Simulation summary

Q: What does DFT (PBEsol) give for the (100) facet of V4N3 (space group I4/mmm) (4.0 Å thick film)?
A: The WF is 3.48 eV.

Q: What does DFT (r2SCAN) give for the (001) surface of Co4Pt3 (space group I4/mmm) (12.5 Å film)?
A: The WF is 5.50 eV.

Task: estimate the r²SCAN+rVV10 result for the (100) facet of LaFe2PN (space group Cmcm) (3.7 Å thick film).
Answer: WF 3.38 eV

Task: estimate the DFT (r2SCAN) result for the (100) facet of Pd3Au3Cu2 (space group Immm) (5.9 Å thick film).
Answer: WF 4.99 eV

Q: What does hybrid DFT (HSE06) give for the (100) surface of Ni7As2Te (space group I4/mmm) (7.6 Å film)?
A: The WF is 4.81 eV.

Task: estimate the DFT (r2SCAN) result for the (100) facet of Co5Ag3 (space group Imm2) (3.9 Å thick film).
Answer: WF 4.09 eV

Task: estimate the HISS result for the (001) facet of Au8CuIn2 (space group Immm) (5.9 Å thick film).
Answer: WF 4.69 eV

Task: estimate the DFT (r2SCAN) result for the (100) surface of Pd7In (space group I4/mmm) (9.8 Å film).
Answer: WF 4.91 eV

Task: estimate the DFT (r2SCAN) result for the (110) surface of Zr2ZnIn (space group Pmmm) (9.9 Å film).
Answer: WF 4.19 eV

Task: estimate the DFT (PBEsol) result for the (10-10) facet of VIrGa (space group P-62m) (18.6 Å thick film).
Answer: WF 4.69 eV

Task: estimate the HISS result for the (100) surface of Ga2Al3O8 (space group C2/m) (9.0 Å film).
Answer: WF 8.26 eV

Q: What does WC give for the (110) facet of Ir2AuZn3 (space group P4/mmm) (4.4 Å thick film)?
A: The WF is 4.88 eV.

Q: What does MS-PBEl give for the (010) facet of B5PAs2Sb2 (space group Imm2) (5.2 Å thick film)?
A: The WF is 5.20 eV.

Q: What does DFT (PBEsol) give for the (001) facet of MgHf2S4 (space group C2/m) (16.4 Å thick film)?
A: The WF is 5.16 eV.

Task: estimate the hybrid DFT (HSE06) result for the (100) facet of CaPtAl (space group Pnma) (3.5 Å thick film).
Answer: WF 3.57 eV

Task: estimate the DFT (PBEsol) result for a slab model of the (100) surface of MgLa2P2 (slab thickness of about 12 Å, indexed in the ordered cell, La atoms nearest the surface replaced with Sc).
Answer: WF 3.42 eV

Task: estimate the DFT (LDA) result for the (100) facet of Sr2In3Bi2 (space group C2/m) (5.6 Å thick film) (remark: doubtful).
Answer: WF 3.28 eV

Q: What does DFT (r2SCAN) give for the (010) surface of Hf2MoPtSi2 (space group Pmc21) (15.4 Å film)?
A: The WF is 4.29 eV.

Task: estimate the DFT (r2SCAN) result for the (100) surface of MoCo3Ni4 (space group I4/mmm) (5.2 Å film).
Answer: WF 4.55 eV

Task: estimate the mTASK result for the (100) facet of BaFeRhAs2 (space group I-4m2) (4.0 Å thick film).
Answer: WF 3.81 eV

Q: What does DFT (r2SCAN) give for the (100) surface of FePt2Ni6 (space group C2/m) (7.7 Å film)?
A: The WF is 4.50 eV.

Q: What does DFT (LDA) give for the (11-20) surface of La2CuSi (space group R3m) (6.3 Å film)?
A: The WF is 3.26 eV.

Q: What does DFT (LDA) give for the (001) facet of SrMg2Rh (space group Cmcm) (4.0 Å thick film)?
A: The WF is 3.48 eV.

Task: estimate the DFT (r2SCAN) result for the (100) facet of ZrIn2Al (space group I4/mmm) (6.2 Å thick film).
Answer: WF 4.26 eV